{"compound": "cubic boron arsenide", "system": "Bi-for-B substitution (Bi_B)", "method": "HSE", "remark": "spin-orbit coupling matters here, and is left out", "(+/2+) double donor level above the valence band [eV]": 0.68, "(+/2+) double donor level below the conduction band [eV]": 1.15, "(0/+) donor level above the valence band [eV]": 1.13, "(0/+) donor level below the conduction band [eV]": 0.69}
{"compound": "excess Ti atom in non-crystalline Si4O5N2", "system": "mean over cells' lowest sites", "method": "DD-PBE0 on r²SCAN geometries", "remark": "not checked against measurements; a learned potential made the glass", "(0/+) donor level above the valence band [eV]": 4.00}
{"compound": "zinc-blende ZnSe", "space_group": "F-43m, #216", "system": "Cu-for-Zn substitution (Cu_Zn), net spin 1 μB at charge 0 and 0 μB at charge -1", "method": "r²SCAN", "remark": "this method missed its lab check", "(−/0) acceptor level above the valence band [eV]": 0.49, "(−/0) acceptor level below the conduction band [eV]": 1.38, "expt.": "ZnSe (F-43m): defect level above the valence band = 650 meV (for Cu, acceptor), defect level below the conduction band = 1.98 eV (single crystal, for Cu, acceptor, Cu on Zn site, singly negative to neutral)"}
{"compound": "diamond cubic silicon", "space_group": "Fd-3m, #227", "system": "O–Au defect pair (O_i–Au_Si), net spin 0 μB at charge +1 and 1 μB at charge 0", "method": "HSE", "(0/+) donor level above the valence band [eV]": 0.28, "(0/+) donor level below the conduction band [eV]": 0.86}
{"compound": "alpha-quartz SiO2", "space_group": "P3221", "system": "S on O's site next to Sn on Si's site, net spin 1 μB at charge +3 and 0 μB at charge +2, in a metastable form at charge +2", "method": "r²SCAN", "remark": "it has rearranged away from the named sites; one charge is never the lowest (negative U); an unsure charge correction; this method missed its lab check", "(2+/3+) triple donor level above the valence band [eV]": 0.80, "(2+/3+) triple donor level below the conduction band [eV]": 5.81}
{"compound": "argutite (germanium dioxide)", "system": "Ru-for-Ge substitution (Ru_Ge), net spin 3 μB at charge +1 and 2 μB at charge 0", "method": "DD-r²SCAN", "(0/+) donor level above the valence band [eV]": 1.46, "(0/+) donor level below the conduction band [eV]": 3.54}
{"compound": "diamond (carbon)", "system": "S at a substitutional site (S_C), net spin 0 μB at charge 0 and 1 μB at charge -1", "method": "r²SCAN", "remark": "one charge would lose its carrier to a band; this method missed its lab check", "(−/0) acceptor level above the valence band [eV]": 4.43, "(−/0) acceptor level below the conduction band [eV]": -0.07}
{"compound": "ordered AlSb0.125As0.875", "space_group": "F-43m, #216", "system": "interstitial N atom (N_i), an ordered alloy", "method": "r²SCAN with HSE06 band edges", "remark": "a lower state may be missing", "(0/+) donor level above the valence band [eV]": 0.27, "(0/+) donor level below the conduction band [eV]": 1.38, "(3−/0) transition level above the valence band [eV]": 1.18, "(3−/0) transition level below the conduction band [eV]": 0.48}
{"compound": "sphalerite-type cadmium telluride", "system": "missing Cd atom (v_Cd), net spin 0 μB at charge 0 and 1 μB at charge -1", "method": "r²SCAN", "remark": "the spin is unsure; one charge is never the lowest (negative U); this method missed its lab check", "(−/0) acceptor level above the valence band [eV]": 0.12, "(−/0) acceptor level below the conduction band [eV]": 1.05}
{"compound": "rhombohedral aluminum fluoride", "system": "interstitial Au atom (Au_i)", "method": "r²SCAN with HSE06 band edges", "remark": "a lower state may be missing; spin-orbit coupling matters here, and is left out; less sure for a partly filled d or f shell; a charge may not be stable; the host's gap may be too narrow", "(0/+) donor level above the valence band [eV]": 7.17, "(0/+) donor level below the conduction band [eV]": 3.34}
{"compound": "zinc-blende aluminum antimonide", "system": "interstitial Li atom (Li_i)", "method": "HSE06 + a hydrogenic model with r²SCAN's band mass", "remark": "a lower state may be missing; spin-orbit coupling matters here, and is left out; this method missed its lab check", "(0/+) donor level above the valence band [eV]": 1.72, "(0/+) donor level below the conduction band [eV]": 0.03}
{"compound": "Ag_Mo point defect in suspended monolayer 2H-MoTe2", "method": "rev-vdW-DF2", "remark": "such values missed their lab check", "(2−/−) double acceptor level above the valence band [eV]": 1.31, "(2−/−) double acceptor level below the conduction band [eV]": -0.20, "defect level ε(-1/-2) with respect to the vacuum level [eV]": -3.77}
{"compound": "one excess Ni atom in hydrogenated a-SiCN at 21 at.% H", "system": "mean over cells' lowest sites", "method": "r²SCAN", "remark": "not checked against measurements; the glass is a bond-switching model; the guest binds to a flaw of the glass in some cells", "(0/2+) transition level above the valence band [eV]": 0.74, "(−/0) acceptor level above the valence band [eV]": 1.82}
{"compound": "Ni substitution at Mo paired with a neighbouring H adatom, free-standing 2D 2H-MoS2", "method": "r²SCAN+rVV10 + SOC", "remark": "such values missed their lab check", "(2−/−) double acceptor level above the valence band [eV]": 2.35, "(2−/−) double acceptor level below the conduction band [eV]": -0.62, "defect level ε(-1/-2) with respect to the vacuum level [eV]": -3.78}
{"compound": "an extra Mo atom in amorphous Ta3N5", "system": "mean over cells' lowest sites", "method": "HSE06 on r²SCAN geometries", "remark": "not checked against measurements; a learned potential made the glass; charge or spin leaves the guest in some cells; a charge between them is left out, as it didn't stay on the guest", "(0/2+) transition level above the valence band [eV]": 1.82}
{"compound": "4H-silicon carbide", "system": "vacancy–C defect pair (v_Si–C_Si), on the hexagonal site of Si and the hexagonal site of Si, net spin 1 μB at charge +1 and 0 μB at charge 0", "method": "r²SCAN", "remark": "the same atoms are lower as another defect; may be a broken-symmetry spin state; the spin is unsure; this method missed its lab check", "(0/+) donor level above the valence band [eV]": 0.03, "(0/+) donor level below the conduction band [eV]": 2.58}
{"compound": "rutile magnesium fluoride", "space_group": "P42/mnm, #136", "system": "Pb-for-Mg substitution (Pb_Mg)", "method": "G0W0 from r²SCAN + r²SCAN relaxation energies", "remark": "spin-orbit coupling matters here, and is left out; the host's gap may be too narrow; not converged with the cell's size; not checked against measurements", "(0/+) donor level above the valence band [eV]": 4.17, "(−/0) acceptor level above the valence band [eV]": 11.37}
{"compound": "B-niobium pentoxide", "system": "interstitial Pt atom (Pt_i)", "method": "HSE", "remark": "a lower state may be missing; spin-orbit coupling matters here, and is left out; less sure for a partly filled d or f shell; a charge may not be stable; an unsure finite-size correction; the carriers may be the host's own; the host's gap is unsure; this method missed its lab check", "(5+/6+) transition level above the valence band [eV]": 0.28, "(5+/6+) transition level below the conduction band [eV]": 3.80}
{"compound": "an adatom of Al on the S face on free-standing monolayer MoSSe (Janus 2H)", "method": "dielectric-dependent range-separated hybrid r²SCAN", "remark": "depends on the cell's size; a charge is only barely stable; such values missed their lab check", "(−/0) acceptor level above the valence band [eV]": 2.53, "(−/0) acceptor level below the conduction band [eV]": 0.06, "defect level ε(0/-1) with respect to the vacuum level [eV]": -3.80}
{"compound": "OH on Sb's site in free-standing monolayer antimonene (buckled honeycomb)", "method": "HSE", "remark": "such values missed their lab check", "(0/+) donor level above the valence band [eV]": -0.11, "(0/+) donor level below the conduction band [eV]": 1.92, "defect level ε(+1/0) with respect to the vacuum level [eV]": -5.36, "(−/0) acceptor level above the valence band [eV]": 1.45, "(−/0) acceptor level below the conduction band [eV]": 0.35, "defect level ε(0/-1) with respect to the vacuum level [eV]": -3.79}
{"compound": "C on S's site in free-standing monolayer WS2 (2H) under 2% biaxial compression", "method": "r²SCAN+rVV10 + SOC", "remark": "such values missed their lab check", "(−/0) acceptor level above the valence band [eV]": 0.91, "(−/0) acceptor level below the conduction band [eV]": 0.85, "defect level ε(0/-1) with respect to the vacuum level [eV]": -4.74, "(2−/−) double acceptor level above the valence band [eV]": 2.41, "(2−/−) double acceptor level below the conduction band [eV]": -0.65, "defect level ε(-1/-2) with respect to the vacuum level [eV]": -3.24}
{"compound": "ferroelectric lithium niobate", "system": "Cd-for-Li substitution (Cd_Li)", "method": "DD-RSH-CAM", "remark": "this method missed its lab check", "(0/+) donor level above the valence band [eV]": 5.34, "(0/+) donor level below the conduction band [eV]": 0.85}
{"compound": "IGZO (InGaZnO4)", "space_group": "P2/m, #10", "system": "Li–Li defect pair (Li_Zn–Li_Zn), with its cations ordered, net spin 1 μB at charge +1 and 0 μB at charge 0", "method": "HSE", "(0/+) donor level above the valence band [eV]": 0.42, "(0/+) donor level below the conduction band [eV]": 2.60}
{"compound": "CuAu-ordered GaAlAs2", "space_group": "P-4m2", "system": "Re on Ga's site, an ordered alloy", "method": "DD-RSH-CAM", "remark": "spin-orbit coupling matters here, and is left out; less sure for a partly filled d or f shell", "(0/+) donor level above the valence band [eV]": 0.59, "(0/+) donor level below the conduction band [eV]": 1.43, "(−/0) acceptor level above the valence band [eV]": 1.80, "(−/0) acceptor level below the conduction band [eV]": 0.21}